First-principles data

When gaseous NiCl2(NMe3) (name: dichloro(trimethylamine)nickel) is calculated with ωB97M-V without VV10//ωB97X-D3(BJ), the dipole moment is 6.02 D. When a pair of neutral Na and Ge atoms in vacuum (lowest electronic state found, positive if the Ge end is positive) is calculated with scalar-relativistic r2SCAN, the dipole moment (1.6 Å apart) is -2.90 D, the dipole moment (1.8 Å apart) is -4.14 D, the dipole moment (2 Å apart) is -5.08 D, the dipole moment (2.2 Å apart) is -5.77 D and the dipole moment (2.4 Å apart) is -6.35 D. When a pair of neutral B and Rh atoms in vacuum (lowest electronic state found, positive if the Rh end is positive) is calculated with scalar-relativistic r2SCAN, the dipole moment (0.125 Å apart) is 0.00 D, the dipole moment (0.15 Å apart) is -0.02 D, the dipole moment (0.2 Å apart) is 0.09 D, the dipole moment (0.25 Å apart) is -0.85 D, the dipole moment (0.3 Å apart) is -0.79 D and the dipole moment (0.35 Å apart) is -1.53 D. We ran scalar-relativistic r2SCAN on a pair of neutral Mo and In atoms in vacuum (lowest electronic state found, positive if the In end is positive) and found that its dipole moment (0.35 Å apart) is -4.86 D, its dipole moment (0.4 Å apart) is -1.40 D, its dipole moment (0.45 Å apart) is -2.42 D, its dipole moment (0.5 Å apart) is -3.45 D, its dipole moment (0.6 Å apart) is -4.89 D and its dipole moment (0.7 Å apart) is -4.49 D. When gaseous As(CF3)2 (name: bis(trifluoromethyl)arsenic) is calculated with ωB97M-V without VV10//ωB97X-D3(BJ), the dipole moment is 1.93 D. When gaseous TaCl2 (name: tantalum dichloride) is calculated with ωB97M-V without VV10//ωB97X-D3(BJ) (remark: a ground state's spin is unsure), the dipole moment is 0.00 D. We ran ωB97X-D3(BJ) on gaseous MoH(O)2(acac) (acac: acetylacetonate) and found that its dipole moment is 7.34 D. When gaseous SnFBr (name: bromofluorotin) is calculated with ωB97M-V without VV10//ωB97X-D3(BJ), the dipole moment is 3.36 D. We ran scalar-relativistic r2SCAN on a pair of neutral H and Na atoms in vacuum (lowest electronic state found, positive if the Na end is positive) and found that its dipole moment (1.2 Å apart) is 4.70 D, its dipole moment (1.3 Å apart) is 4.96 D and its dipole moment (1.4 Å apart) is 5.21 D. When an isolated pair of neutral Ne and Sc atoms (lowest electronic state found, positive if the Sc end is positive) is calculated with scalar-relativistic r2SCAN, the dipole moment (0.9 Å apart) is -0.21 D, the dipole moment (1 Å apart) is -1.00 D, the dipole moment (1.1 Å apart) is -1.40 D, the dipole moment (1.2 Å apart) is -1.53 D, the dipole moment (1.3 Å apart) is -1.57 D and the dipole moment (1.4 Å apart) is -1.63 D. When gaseous SeO(OH) (name: hydroxooxoselenium) is calculated with ωB97M-V without VV10//ωB97X-D3(BJ), the dipole moment is 1.43 D. We ran ωB97X-D3(BJ) on gaseous Al(CH3)I2 and found that its dipole moment is 1.76 D.